With r²SCAN+rVV10, we obtain for Pb substituting for Li in layered LiCoO2 (space group R-3m) (under +2% of biaxial strain in the (0001) plane, 12.5% Pb) (remark: doubtful: the moment doesn't fit the electron count, so bands are partly filled on this k-mesh) a calculated gap between the highest occupied and lowest unoccupied levels of 0.000 eV. Calculations on a P_S center (next to 2 In and 1 Sn) in In₄SnS₈ (indium tin sulfide) (space group R3m) (1/16 substitution) with PBE0 yield a calculated gap between the highest occupied and lowest unoccupied levels of 0.000 eV, a net magnetic moment of the simulation cell (spin only) of 1.01 Bohr magnetons and a maximum spin magnetic moment on a single atom of 0.319 Bohr magnetons. Calculations on Si substituting for As (6-fold site) in a sheet of As2Te3 (1 in 12) with PBEsol yield a calculated gap between the highest occupied and lowest unoccupied levels of 0.000 eV. With PBEsol, we obtain for Ge substituting for Ga in GaAlBi2 (space group P-4m2) (1 in 8) a calculated gap between the highest occupied and lowest unoccupied levels of 0.000 eV. With rSCAN, we obtain for Sb substituting for Te in Ge4TeSe3 (space group R3m) (1 in 4) a calculated gap between the highest occupied and lowest unoccupied levels of 0.000 eV. With r2SCAN, we obtain for a V_Sb[0] center (next to 1 Al and 3 Ga) in Ga₂Al₃PSb₄ (space group Cm) (30-atom supercell) a calculated gap between the highest occupied and lowest unoccupied levels of 0.000 eV. Calculations on a Hfᵢ[0] center in HfPtSi (hafnium platinum silicide) (space group Pnma) (24-atom supercell) with mBJ yield a calculated gap between the highest occupied and lowest unoccupied levels of 0.000 eV. Calculations on a neutral Te-on-Bi antisite in a sheet of Bi2Sb2SeTe5 (20-atom cell) with HSE06 yield a calculated gap between the highest occupied and lowest unoccupied levels of 0.000 eV.